{"compound": "Al2O3 (amorphous, 7.2 surface OH per nm²)", "system": "surface Al atom (bonded to 4 O, and to F of the adsorbate; 1.5 Å below the adsorbate-free surface's top heavy atom) beside reacted SF4 (split into F2OS (with O from the slab, with no bond to the surface), HF (with H from the slab, with no bond to the surface) and F (on Al)), coverage 0.90 per nm²", "method": "r2SCAN+rVV10", "remark": "one small patch, and a learned potential made the glass; the surface is metastable, as it has a lower form; other products may be lower", "minimum bond distance r_min(Al–O) [angstrom]": 1.76, "distance from Al to its farthest bonded O neighbor [angstrom]": 2.17, "distance from surface Al to the bonded F atom of the adsorbate [angstrom]": 1.68}